Calculated properties

With an independent-particle absorption spectrum (r2SCAN+rVV10, shifted to G0W0's gap), we obtain for Sc2ZnS4 thiospinel (gap: G0W0, wavelength: 480, thickness: 500) a calculated absorption onset relative to the band gap of 1.06 eV, a n at 480 nm of 2.70 and a Δn at 480 nm of 0.000.
Calculations on orthorhombic IrScS3 in Pnma, #62 with r2SCAN meta-GGA yield a magnetization M of 0.0 Bohr magnetons per atom.